First-principles data

We ran TPSSh on monoclinic Al4InSb4P [Cm] and found that its calculated smallest direct gap is 1.374 eV.
When OsOI2 [Immm] is calculated with HSE06+D3(BJ), the density of states within about 0.2 eV of the Fermi level is 0.234 states/eV per atom and the mean Fermi velocity is 8.176 10⁵ m/s.
When hexagonal barium nickel oxide BaNiO3 [P63mc] (+1.5% [11-20] uniaxial strain) is calculated with optB88-vdW (remark: doubtful), the calculated band gap is 1.03 eV.
We ran mBJ on MgLu2HfO6 [R-3] and found that its mean electron effective mass is 0.70 m_e.
We ran MACE-MPA-0 (machine-learned potential) on orthorhombic BaSiN2 [Cmce] and found that its formation energy is -1.19 eV/atom.
When rhombohedral hafnium gallium carbide Hf2GaC [R-3m] (-1.5% [11-20] uniaxial strain) is calculated with r2SCAN meta-GGA, the volume is 16.0 Å³/atom.
When cubic Ti-Ni-Cu-Al compound TiNiCuAl [F-43m] (biaxially strained by -0.5% in the (001) plane) is calculated with HSE06 hybrid DFT, the volume is 12.9 Å³/atom.
When L10 PdPt is calculated with TPSS, the formation energy is -0.03 eV/atom.
When monoclinic KCsSb2O4 [C2] is calculated with HSE06 hybrid DFT, the calculated smallest direct gap is 3.423 eV.
We ran TASK on rhombohedral SnPb4STe4 [R3m] (remark: doubtful) and found that its mean electron effective mass is 0.17 m_e.
When tetragonal As2O2Te [I4/mmm] is calculated with RPA@r²SCAN, the formation energy is -0.40 eV/atom.
When trigonal manganese aluminum silicide Mn2AlSi2 [P-3m1] is calculated with DFT (PBEsol) (remark: not the ground state; without LO-TO splitting), the highest zone-center phonon frequency is 454 cm-1.